compound & case & method & remark & defect charge q stable over the whole Si$_{0.75}$Ge$_{0.25}$ bandgap [e] \\
\hline
Si$_{0.75}$Ge$_{0.25}$(110)/SiO$_2$ interface with Si$_{0.75}$Ge$_{0.25}$ pseudomorphically strained to Si & Si dangling bond (backed by three Si, a centre of the Pb family) with P in place of the Si near the interface, located in Si$_{0.75}$Ge$_{0.25}$, interface 1 at a distance of 1.0 Å & hybrid DFT (HSE06) & one site in one model; shallow levels aren't counted & 0.00 \\
B on Si's site near the interface of pseudomorphic Si0.75Ge0.25 on Si(001) & 3.4 Å into the Si0.75Ge0.25 from interface 1 & HISS & one site in one model; shallow levels aren't counted & -1 \\